Simulation summary

- hydroxylated β-Ga2O3(010), with 5.8 terminal OH and 5.8 bridging OH per nm², etch step *Ga + *OH + HI(g) → *Ga-I + H2O(g) (HI turning OH into H2O), 1.37 nm² cell: r²SCAN+rVV10 (remark: the saddle covers only a later part of the step; charges from the smooth valence density) QTAIM charge of the reacting O atom in the transition state -1.33 e, QTAIM charge of the reacting I atom in the transition state -0.68 e, QTAIM charge of the reacting H atom in the transition state 0.69 e
- α-cristobalite SiO$_{2}$(101) surface with 4.9 single silanol groups/nm², reaction O-InEt2* + NH3 → O-InEt(NH2)* + C2H6 (co-reactant's ligand exchange; following O-H* + InEt3 → O-InEt2* + C2H6; the grafted In is bonded to one O and one OH of the surface), 1.63 nm² surface cell: r²SCAN+rVV10 (remark: charges from the smooth valence density) Bader partial charge q of the O reaction center in the transition state -1.49 e, Bader partial charge q of the In reaction center in the transition state 1.57 e, Bader partial charge q of the C reaction center in the transition state -0.30 e, Bader partial charge q of the N reaction center in the transition state -1.37 e
- bare Cu(100), reaction H2O → OH* + H* (dissociative adsorption), 1.01 nm² cell: r²SCAN+rVV10 Bader charge of reacting O (TS) -1.14 e, Bader charge of reacting H (TS) 0.12 e
- GaAs(110), with one OH on each top Ga and one H on each top As, reaction O-H* + SiH3(NiPr2) → O-SiH3* + HNiPr2 (first ligand exchange), 1.35 nm² cell: r²SCAN+rVV10 Bader charge of reacting O (TS) -1.30 e, Bader charge of reacting H (TS) 0.55 e, Bader charge of reacting Si (TS) 2.89 e, Bader charge of reacting N (TS) -1.42 e
- amorphous Ta$_{2}$O$_{5}$ with 4.7×10¹⁴ OH/cm², reaction O-H* + O-AlMe2* → (O)2AlMe* + CH4 (later ligand exchange; following O-H* + AlMe3 → O-AlMe2* + CH4; the grafted Al is bonded to one O and one OH of the surface), surface cell area 1.27 nm²: r²SCAN+rVV10 (remark: one patch of a glass that a learned potential made) Bader charge of reacting O (TS) -1.37 e, Bader charge of reacting H (TS) 0.46 e, Bader charge of reacting Al (TS) 2.48 e, Bader charge of reacting C (TS) -0.64 e